Simulation summary

1. reaction NiCp(NO)(g) + 2 SiH3CH3(g) → NiSi2(s) + 3/4 CpH(g) + 5/8 C2H2(g) + HCN(g) + CO(g) + 41/8 H2(g): ωB97M-V with measured sublimation enthalpies and rev-vdW-DF2's formation energy of the solid (remark: this method missed its lab check) ΔH(298 K) of reaction -0.08 eV